Calculated properties

- diamond cubic Si (Fd-3m), interstitial Sc, charge +1, spin 1, about C3v symmetry, nucleus: Si with 4 Si at 2.32 to 2.49 Å and 1 Sc at 2.51 Å, 2.51 Å from the atom with the most spin, mean of 3 alike: DD-PBE0 on HSE06 geometries (remark: the ground state is unsure) net spin on the atom (in its Voronoi cell) 0.043 electrons
- single gas-phase pair of neutral Zr and Tc atoms, ΔE = E_pair − ΣE_atom, lowest electronic state identified: scalar-relativistic Hartree-Fock (remark: not checked against measurements) interaction energy (0.3 Å apart) 10347.3 eV, interaction energy (0.35 Å apart) 7015.5 eV, interaction energy (0.4 Å apart) 5002.9 eV, interaction energy (0.45 Å apart) 3508.0 eV, interaction energy (0.5 Å apart) 2519.2 eV, interaction energy (0.6 Å apart) 1412.3 eV
- orthorhombic copper germanium selenide, geometry optimized at the r²SCAN level, axis convention a < c < b: r²SCAN + spin-orbit coupling (remark: it has a gap, or nearly one, in some functional, so may be no metal) product ρλ of resistivity and mean free path (constant mean free path, along a) 73.6 ×10⁻¹⁶ Ω m², product ρλ of resistivity and mean free path (constant mean free path, along b) 279 ×10⁻¹⁶ Ω m², product ρλ of resistivity and mean free path (constant mean free path, along c) 152 ×10⁻¹⁶ Ω m², product ρλ of resistivity and mean free path (constant mean free path, from the conductivity's mean over directions) 126 ×10⁻¹⁶ Ω m²
- gaseous BN, name: boron mononitride: PBE0-D3(BJ)//ωB97X-D3(BJ) (remark: the singlet is spin-contaminated, so the true gap is probably about twice this) electronic energy of the singlet relative to the triplet 0.16 eV